Within r²SCAN, the asymmetric 90° grain boundary (1 -1 0)/(0 0 -1) in D023 Al3Zr is found to have a radius of the largest empty sphere, measured to the nearest nucleus of 2.46 Å.

Within r²SCAN, the Σ5 (210)[001] symmetric tilt grain boundary in θ-CuAl2 is found to have a radius of the largest interstitial hole, to the nearest nucleus of 1.97 Å.